When SnLi2RbCsO4 [P-1, No. 2] is calculated with mBJ, the electron band mass is 0.61 m0.

We ran HSE12 on In8As7Sb [P-4m2] (+3.6% biaxial strain in the (001) plane) (remark: doubtful: the k-mesh, or the interpolation on it, may be too coarse) and found that its E_strain is 21.11 meV per atom and its mean in-plane stress σ∥ (positive = tensile) is 2.954 GPa.

We ran DFT (PBEsol) on NaGeBiTe3 [P3m1, No. 156] (+1% uniaxial strain along [0001]) and found that its atomic volume is 30.0 Å³/atom.

When Ge6H16O4P2 [P-1, No. 2] is calculated with vdW-DF-cx (remark: doubtful: it includes the strain energy of another functional's geometry), the formation energy is -0.33 eV/atom.

We ran DFT (PBEsol) on perovskite-type Mn4C (remark: doubtful) and found that its calculated Eg is 0.00 eV.

When SnVS2Se2 [P-3m1] is calculated with r²SCAN+rVV10, the atomic volume is 22.0 Å³/atom.

We ran DFT (r2SCAN) on ordered In0.5Al0.25Ga0.25Se [P1, No. 1] (+0.8% biaxial strain in the (010) plane) and found that its electron band mass is 0.19 m0.

We ran PET-OMat-S (machine-learned potential) on Pd2Zr3Si3 [Cmcm, No. 63] (remark: without LO-TO splitting) and found that its ω_max(Γ) is 442 cm^-1.

We ran DFT (r2SCAN) on cadmium germanium arsenide [Ama2, No. 40] and found that its R at 589 nm is 32.80 %, its refractive index at 589 nm is 3.336, its extinction coefficient at 589 nm is 1.028, its refractive index at 193 nm is 1.397 and its extinction coefficient at 193 nm is 2.328. In experiments on CdGeAs2 (chalcopyrite, I-42d), the refractive index is 3.6 (mid-infrared).

When SrCaNi8Sn4 [I422] (+1.6% biaxial strain in the (110) plane) is calculated with DFT (PBEsol), the atomic volume is 16.5 Å³/atom.

We ran DFT (LDA) on ZrNi2In3 [P6/mmm] and found that its density of states within about 0.2 eV of the Fermi energy is 0.526 states/eV per atom.

When MoTaSi [P-62m, No. 189] is calculated with PET-OMat-S (machine-learned potential), the atomic volume is 15.4 Å³/atom.

We ran DFT (r2SCAN) on PbGeP2 [I-42d, No. 122] (remark: doubtful: two programs disagree under PBEsol) and found that its refractive index at 589 nm is 4.606.

We ran HSE06+D3 on CFN [I4mm, No. 107] (at 4 GPa) and found that its a is 3.930 angstrom, its c-axis length is 5.137 angstrom, its D_calc is 1.884 g/cm³, its ⟨dNN⟩ is 1.184 angstrom and its first-shell ⟨d⟩ at the F site is 1.250 angstrom.

We ran DFT (r2SCAN) on Li3AsO4 [P-43n] and found that its calculated min. direct gap is 4.803 eV.

We ran DFT (PBEsol) on CuCoNi4Ru2 [C222, No. 21] (remark: without LO-TO splitting) and found that its ω_max(Γ) is 306 cm^-1.